Computed values

At the HSE06 level, a sheet of PbAt2 in R-3m (1 layer) shows an electron affinity of 3.66 eV.

At the LDA level, a thin film exposing the (001) face of BaMgS2 (thickness: approx. 9 Å, indexing: ordered cell, substitution: Sr for outermost Ba) shows an electron affinity of 2.64 eV.

At the r2SCAN+D3(BJ) level, the (001) surface of K2CdSnS4 in I-42m (10.1 Å film) shows an electron affinity of 5.58 eV.

According to PBEsol, the (100) face of SrMg2Sn2 in No. 129 (7.1 Å thick) has an electron affinity of 2.96 eV.

According to HISS, a sheet of SnAs has an electron affinity of 3.93 eV.

According to optB86b-vdW, a thin film exposing the (001) face of ScAlN2 (~8 Å thick ({100} of the parent cubic lattice), outermost Sc replaced by In) has an electron affinity of 2.69 eV.

According to HSE06, the (010) face of SrSnS2 in No. 8 (5.9 Å thick) has an electron affinity of 1.77 eV.

At the TM level, the (11-20) surface of InGaTe in P3m1 (4.2 Å film) shows an electron affinity of 3.86 eV.